Computed values

At the transition-state theory on HSE06-D3(BJ)//r²SCAN+rVV10 level, the reaction O-H* + SiMe3(OMe) → O-SiMe3* + MeOH (SiMe3(OMe) = methoxytrimethylsilane) on a-SiO2 (4.1 OH/nm²) (1.45 nm² cell, gas at 10 Pa) (remark: not checked against measurements; one patch of a glass that a learned potential made; the slab has a lower form) shows an Arrhenius activation energy for desorption of the gaseous product at 250 °C of 0.32 eV and a log10 of the desorption rate constant of the gaseous product in s⁻¹ at 250 °C of 12.7. At the transition-state theory on optB88-vdW//r²SCAN+rVV10 level, the reaction N-H* + SiH3Cl → N-SiH3* + HCl on amorphous Si3N4 surface with 4.3 NH2 nm⁻² and 4.3 NH nm⁻² (1.16 nm² cell, gas at 10 Pa) (remark: not checked against measurements; its edge-sharing tetrahedra may be unusually reactive; one patch of a glass that a learned potential made; the adsorbed by-product has given its proton to another atom; the slab has a lower form) shows an Arrhenius activation energy for desorption of the gaseous product at 250 °C of 0.93 eV and a log10 of the desorption rate constant of the gaseous product in s⁻¹ at 250 °C of 7.4.